When an O atom (bonded to 1 In and 2 Ga at 1.85 to 2.12 Å) in InGaZnO4 (amorphous, low density, 5.53 g/cm³) (quenched, defect-free, sample ID 7) is calculated with HSE06 on r2SCAN geometries (remark: such values missed their lab check; a learned potential made the glass), the ¹⁷O NMR quadrupolar coupling parameter C_Q is 5.81 MHz.